Q: What does DFT-r2SCAN give for LaCeO$_2$ (C2/m, No. 12) (remark: the magnetic order is undecided)?
A: The magnetization M is 0.54 μB per atom.

Task: estimate the DFT-r2SCAN result for LaYRu4Si4 (P4mm).
Answer: magnetization M 0.00 μB per atom

Task: estimate the DFT-r2SCAN result for Na3La(O2)3 (P1).
Answer: magnetization M 0.00 μB per atom

Task: estimate the DFT-r2SCAN result for CuAl$_3$O$_6$ (P$\bar{1}$, No. 2).
Answer: magnetization M 0.00 μB per atom